{"formula": "(100)-oriented Zn₂NCl surface", "sg": "No. 33", "xc": "DFT (r2SCAN)", "VBM depth below vacuum [eV]": 5.85}
{"formula": "(110)-oriented GaLa₃O₆ surface", "sg": "No. 36", "xc": "DFT (r2SCAN)", "VBM depth below vacuum [eV]": 4.96}